rSCAN gives MnP-type platinum monogermanide ((001) biaxial strain, ε = +1.5%) a density of states within about 0.2 eV of the Fermi level of 0.226 states/eV per atom.
r2SCAN gives Ge5C3 in Pm (at 3 GPa) a density of states within about 0.2 eV of the Fermi level of 0.281 states/eV per atom.
LDA gives NiBN2 in P-6m2 a density of states within about 0.2 eV of the Fermi level of 0.433 states/eV per atom.
r2SCAN gives CuGeSb2S5 in P3m1 (+1% biaxial strain in the (0001) plane) a density of states within about 0.2 eV of the Fermi level of 0.472 states/eV per atom.